Calculated properties

- ZnAlRhO4 in #91, temperature: 300: Boltzmann equation in PET-MAD, on a structure that the potential relaxed and DFT didn't isotropic average of the lattice thermal conductivity κl at 300 K from MLP-based BTE calculations 29.99 W m⁻¹ K⁻¹, phonon thermal conductivity in the direction of highest conductivity at 300 K from Boltzmann transport calculations with an ML potential 30.34 W m⁻¹ K⁻¹, lowest directional lattice thermal conductivity at 300 K from the Boltzmann transport equation with a machine-learning interatomic potential 29.82 W m⁻¹ K⁻¹, ratio of maximum to minimum directional lattice thermal conductivity at 300 K from the Boltzmann transport equation with a machine learning interatomic potential 1.02, isotopically pure mean κL at 300 K (MLIP, BTE) 30.61 W m⁻¹ K⁻¹, average fractional linewidth Γ/ω at T = 300 K from the phonon BTE with an ML potential 0.73 %
- Pb5Bi4Sn2Te11Se2 in #2, temperature: 300: Boltzmann equation in PET-MAD, on a structure that the potential relaxed and DFT didn't isotropic average of the lattice thermal conductivity κl at 300 K from MLP-based BTE calculations 0.69 W m⁻¹ K⁻¹, phonon thermal conductivity in the direction of highest conductivity at 300 K from Boltzmann transport calculations with an ML potential 0.77 W m⁻¹ K⁻¹, lowest directional lattice thermal conductivity at 300 K from the Boltzmann transport equation with a machine-learning interatomic potential 0.64 W m⁻¹ K⁻¹, ratio of maximum to minimum directional lattice thermal conductivity at 300 K from the Boltzmann transport equation with a machine learning interatomic potential 1.21, isotopically pure mean κL at 300 K (MLIP, BTE) 0.69 W m⁻¹ K⁻¹, average fractional linewidth Γ/ω at T = 300 K from the phonon BTE with an ML potential 5.49 %
- LiMgAlF6 in #146, temperature: 300: Boltzmann equation in PET-MAD, on a structure that the potential relaxed and DFT didn't isotropic average of the lattice thermal conductivity κl at 300 K from MLP-based BTE calculations 6.22 W m⁻¹ K⁻¹, phonon thermal conductivity in the direction of highest conductivity at 300 K from Boltzmann transport calculations with an ML potential 6.61 W m⁻¹ K⁻¹, lowest directional lattice thermal conductivity at 300 K from the Boltzmann transport equation with a machine-learning interatomic potential 6.02 W m⁻¹ K⁻¹, ratio of maximum to minimum directional lattice thermal conductivity at 300 K from the Boltzmann transport equation with a machine learning interatomic potential 1.10, isotopically pure mean κL at 300 K (MLIP, BTE) 6.24 W m⁻¹ K⁻¹, average fractional linewidth Γ/ω at T = 300 K from the phonon BTE with an ML potential 2.80 %
- Cs3GaS3 in #12, temperature: 300: Boltzmann equation in PET-MAD, on a structure that the potential relaxed and DFT didn't isotropic average of the lattice thermal conductivity κl at 300 K from MLP-based BTE calculations 0.54 W m⁻¹ K⁻¹, phonon thermal conductivity in the direction of highest conductivity at 300 K from Boltzmann transport calculations with an ML potential 0.65 W m⁻¹ K⁻¹, lowest directional lattice thermal conductivity at 300 K from the Boltzmann transport equation with a machine-learning interatomic potential 0.42 W m⁻¹ K⁻¹, ratio of maximum to minimum directional lattice thermal conductivity at 300 K from the Boltzmann transport equation with a machine learning interatomic potential 1.55, isotopically pure mean κL at 300 K (MLIP, BTE) 0.54 W m⁻¹ K⁻¹, average fractional linewidth Γ/ω at T = 300 K from the phonon BTE with an ML potential 5.55 %
- Lu3BiMo2O12 in #14, temperature: 300: Boltzmann equation in PET-MAD, on a structure that the potential relaxed and DFT didn't isotropic average of the lattice thermal conductivity κl at 300 K from MLP-based BTE calculations 1.24 W m⁻¹ K⁻¹, phonon thermal conductivity in the direction of highest conductivity at 300 K from Boltzmann transport calculations with an ML potential 1.41 W m⁻¹ K⁻¹, lowest directional lattice thermal conductivity at 300 K from the Boltzmann transport equation with a machine-learning interatomic potential 1.07 W m⁻¹ K⁻¹, ratio of maximum to minimum directional lattice thermal conductivity at 300 K from the Boltzmann transport equation with a machine learning interatomic potential 1.32, isotopically pure mean κL at 300 K (MLIP, BTE) 1.24 W m⁻¹ K⁻¹, average fractional linewidth Γ/ω at T = 300 K from the phonon BTE with an ML potential 4.26 %
- LaCuO2 in #166, temperature: 300: Boltzmann equation in PET-MAD, on a structure that the potential relaxed and DFT didn't isotropic average of the lattice thermal conductivity κl at 300 K from MLP-based BTE calculations 14.74 W m⁻¹ K⁻¹, phonon thermal conductivity in the direction of highest conductivity at 300 K from Boltzmann transport calculations with an ML potential 15.94 W m⁻¹ K⁻¹, lowest directional lattice thermal conductivity at 300 K from the Boltzmann transport equation with a machine-learning interatomic potential 14.14 W m⁻¹ K⁻¹, ratio of maximum to minimum directional lattice thermal conductivity at 300 K from the Boltzmann transport equation with a machine learning interatomic potential 1.13, isotopically pure mean κL at 300 K (MLIP, BTE) 14.79 W m⁻¹ K⁻¹, average fractional linewidth Γ/ω at T = 300 K from the phonon BTE with an ML potential 2.61 %
- yttrium oxysulfide (Y2O2S) in #164, temperature: 300, grain: 20: Boltzmann equation in PET-MAD, on a structure that the potential relaxed and DFT didn't isotropic average of the lattice thermal conductivity κl at 300 K from MLP-based BTE calculations 13.96 W m⁻¹ K⁻¹, phonon thermal conductivity in the direction of highest conductivity at 300 K from Boltzmann transport calculations with an ML potential 15.48 W m⁻¹ K⁻¹, lowest directional lattice thermal conductivity at 300 K from the Boltzmann transport equation with a machine-learning interatomic potential 10.92 W m⁻¹ K⁻¹, ratio of maximum to minimum directional lattice thermal conductivity at 300 K from the Boltzmann transport equation with a machine learning interatomic potential 1.42, isotopically pure mean κL at 300 K (MLIP, BTE) 14.03 W m⁻¹ K⁻¹, average fractional linewidth Γ/ω at T = 300 K from the phonon BTE with an ML potential 1.16 %
- Cs4GaAlBi4 in #62, temperature: 300: Boltzmann equation in PET-MAD, on a structure that the potential relaxed and DFT didn't isotropic average of the lattice thermal conductivity κl at 300 K from MLP-based BTE calculations 0.21 W m⁻¹ K⁻¹, phonon thermal conductivity in the direction of highest conductivity at 300 K from Boltzmann transport calculations with an ML potential 0.24 W m⁻¹ K⁻¹, lowest directional lattice thermal conductivity at 300 K from the Boltzmann transport equation with a machine-learning interatomic potential 0.19 W m⁻¹ K⁻¹, ratio of maximum to minimum directional lattice thermal conductivity at 300 K from the Boltzmann transport equation with a machine learning interatomic potential 1.25, isotopically pure mean κL at 300 K (MLIP, BTE) 0.22 W m⁻¹ K⁻¹, average fractional linewidth Γ/ω at T = 300 K from the phonon BTE with an ML potential 4.31 %